Calculated properties

According to DFT (PBEsol), the (110) surface plane of ordered In0.5Al0.5As0.5Sb0.5 in Pmn21, no. 31 (7.5-Å-thick slab) has a CBM depth below vacuum of 3.87 eV.
At the r2SCAN meta-GGA level, SnZr2 in Pnma, no. 62 shows a mean atomic volume of 22.3 A^3/atom.
At the rev-vdW-DF2 level, a neutral Bi-on-Ti antisite (site 2 of 2) in Ti4InBiN2 in P-6m2 (32-atom cell) shows a D(E) averaged from about 0.4 eV below to about 0.4 eV above EF of 0.627 states/eV per atom.
At the HSE12s level, a (110) film of Al4Ni3Ru2Ti (approx. thickness 8 Å, Pt instead of the outermost Al) shows a D(E) averaged from about 0.2 eV below to about 0.2 eV above EF of 0.481 states/eV per atom.
At the r2SCAN meta-GGA level, the (110) surface plane of AsBaPt3 in Cmcm, no. 63 (10.9-Å-thick slab) shows an average nearest-neighbor distance of 2.553 Å, an extent of the slab's atomic coordinates along the surface normal of 8.900 Å and a min. internuclear distance of 2.364 Å.
At the r²SCAN+rVV10 level, ordered SnTe0.75S0.25 in Cmc21, no. 36 shows an average distance between Te and its 3 nearest neighbours of 2.983 Å.
According to DFT (PBEsol), Ag2CuIn in C2/m has a mean atomic volume of 16.4 A^3/atom.
At the SCAN+rVV10 level, a P atom occupying a S lattice site (P_S) in AgSSb in Pnma, no. 62 (1 in every 8 substituted) (remark: doubtful: it includes the strain energy of another functional's geometry) shows a ΔE_sub of 1.04 eV.
According to rMS-RPBEl, the (100) surface plane of barium chromate(VI) (BaCrO4) in Pnma, no. 62 (13.5-Å-thick slab) has an ionization potential (IP) of 5.49 eV.
At the r2SCAN meta-GGA level, the (010) surface plane of Au2La3Si4 in C2/m, no. 12 (6.4-Å-thick slab) shows a theoretical E_gap of 0.00 eV.
According to r2SCAN meta-GGA, a neutral Ga vacancy (V_Ga) (site 2 of 3) in AlGa5P4Sb2 in Pmm2, no. 25 (48-site supercell, all Δμ = 0 relative to the elemental phases) (remark: doubtful) has an E_f of 2.82 eV.
According to MACE-MPA-0 (machine-learned potential), PdZn5 in Amm2, no. 38 has a mean atomic volume of 14.7 A^3/atom.
According to DFT (PBEsol), a neutral Cu interstitial in MgZn2S3 in I-4m2 (30-atom cell) has a theoretical largest eigenvalue gap in the neighborhood of the Fermi level of 1.908 eV and a theoretical energy gap between occupied and unoccupied states of 0.000 eV.
At the DFT-LDA level, GeSb2Te4 in R3m shows a theoretical largest eigenvalue gap in the neighborhood of the Fermi level of 0.254 eV and a theoretical energy gap between occupied and unoccupied states of 0.254 eV.
At the DFT (PBEsol) level, a neutral Sb vacancy (V_Sb) (site 3 of 4) in Al3In3P2Sb4 in P1, no. 1 (24-site supercell, all Δμ = 0 relative to the elemental phases) shows an E_f of 1.77 eV.
At the mBEEF level, Sn substituting for As (next to 2 Bi and 4 Sb) in BiSbAs2 in Pm (1 in 16) shows a D(E) averaged from about 0.4 eV below to about 0.4 eV above EF of 0.173 states/eV per atom.